Q: What does HISS give for Pt2ZnGe2 (P-3m1)?
A: The density of states within about 0.2 eV of the Fermi energy is 0.267 states/eV per atom.

Task: estimate the HSE12s result for the (100) surface of WMo (P4/nmm) (4.4 Å film) (remark: doubtful).
Answer: density of states within about 0.2 eV of the Fermi energy 0.755 states/eV per atom